{"formula": "titanium disilicide (TiSi2)", "sg": "Cmcm", "case": "solute Sb atoms, rich limits from the elemental reference phases or the onset of spontaneous vacancy formation, neglecting secondary compound phases", "xc": "r²SCAN", "remark": "this method missed its lab check", "activation energy for Si-vacancy-mediated diffusion at equilibrium under Ti-rich conditions, referenced to the most stable site [eV]": 0.50, "Q (V_Si mechanism, equilibrium, Si-rich, from the most stable site) [eV]": 1.21}
{"formula": "TiSi", "sg": "Pnma", "case": "dissolved Zn, rich limits set by the pure elements or spontaneous vacancies, ignoring other compounds", "xc": "PBEsol on r2SCAN geometries", "remark": "the same calculation in r2SCAN missed its lab check", "activation energy for Si-vacancy-mediated diffusion at equilibrium under Ti-rich conditions, referenced to the most stable site [eV]": 4.25, "Q (V_Si mechanism, equilibrium, Si-rich, from the most stable site) [eV]": 5.96}
{"formula": "niobium disilicide (NbSi2)", "sg": "P6222", "case": "solute Au atoms, rich limits from the elemental reference phases or the onset of spontaneous vacancy formation, neglecting secondary compound phases", "xc": "PBEsol on r2SCAN geometries", "remark": "the same calculation in r2SCAN missed its lab check", "activation energy for Si-vacancy-mediated diffusion at equilibrium under Nb-rich conditions, referenced to the most stable site [eV]": 2.46, "Q (V_Si mechanism, equilibrium, Si-rich, from the most stable site) [eV]": 3.81}